At the r²SCAN level, orthorhombic ordered Cs0.2Na0.8 in Immm, No. 71 (remark: doubtful) shows a density of states at the Fermi energy of 0.571 states/eV per atom.
According to GGA-PBEsol, Pb2HfNbO6 in P4/mmm (+0.5% uniaxial strain along [001]) has a density of states at the Fermi energy of 0.406 states/eV per atom, an E(ε) − E(0) of 0.230 meV atom⁻¹ and a uniaxial stress (+ tensile, − compressive) of 1.366 GPa.
According to r²SCAN, rhombohedral Zr3O in R-3c, No. 167 has a density of states at the Fermi energy of 0.335 states/eV per atom.
According to r²SCAN, Si4Ge3C in P-43m (+1.5% biaxial strain in the (001) plane) has a density of states at the Fermi energy of 0.032 states/eV per atom, an E(ε) − E(0) of 4.910 meV atom⁻¹ and an average in-plane stress (tensile positive) of 2.832 GPa.
According to rev-vdW-DF2, CdGeTe2 in I4/mcm has a density of states at the Fermi energy of 0.431 states/eV per atom.
At the DFT-LDA level, Ni2AsBr in P3m1 (at 4 GPa) shows a density of states at the Fermi energy of 1.296 states/eV per atom, an average band velocity magnitude at EF of 1.792 10⁵ m/s, a spin polarisation in the vicinity of the Fermi level of -12.49 % and a maximum local spin moment of 0.436 μ_B.
At the revTPSS level, hexagonal ordered FeCuIn0.5Al0.5 in P-6m2, No. 187 shows a density of states at the Fermi energy of 0.915 states/eV per atom, a spin polarisation in the vicinity of the Fermi level of -65.54 % and a maximum local spin moment of 2.515 μ_B.
At the optB88-vdW level, monoclinic ordered Hf0.6Zr0.4N in C2/m, No. 12 (uniaxially strained by -0.8% along [001]) shows a density of states at the Fermi energy of 0.304 states/eV per atom.